Calculations on Ta2V3Si in P63/mmc with DFT-r2SCAN yield an average volume per atom of 15 Å3/atom.

Calculations on Sr6HfO8 in Fm-3m with DFT-HSE06 yield an ε∞ of 3.21, a minimum optical phonon frequency at q = 0 of 69 cm-1 and a maximum phonon frequency ω_max at Γ (with NAC) of 589 cm-1.

Calculations on the (110) face of c-Zr3N4 in I-43d with DFT-r2SCAN yield a surface energy of 2.2 J m⁻².

With DFT-r2SCAN, we obtain for the (10-10) face of CaSn3O4 in P-62c an ionization potential (IP) of 5.6 eV.

Calculations on HfCoSi in Pnma with DFT-r2SCAN yield a largest atomic magnetic moment of 0.81 Bohr magnetons, a magnetization of 0.22 T, an absolute spin polarisation at the Fermi level of 16 % and an energy change from FM to the most stable non-FM ordering of 17 meV per magnetic atom.

With HSEsol, we obtain for Cs12Hg11ZnSb12Se36 in Cm an E_f of -0.6 eV per atom.

Calculations on a neutral Se vacancy in zinc-blende ZnSe in F-43m (Se-rich) with r2SCAN+rVV10 yield a defect formation energy of 4.0 eV.

With DFT-r2SCAN, we obtain for Cu2Au2Zn7 in C2/m an E_f of -0.1 eV per atom.